Simulation summary

RPBE predicts that diffusion of Ge along the Ir(111)–α-quartz SiO2(0001) coincidence boundary, SiO2 being O-terminated (13:4 coincidence cell, rotation angle 13.9°, SiO2 strained by -0.4% and -0.4%) (remark: the same calculation in r2SCAN missed its lab check; an idealized interface; metastable, as the host can rebuild around the defect) has a Ge interstitial(cy) energy relative to the Ge ground-state configuration there of 0.08 eV.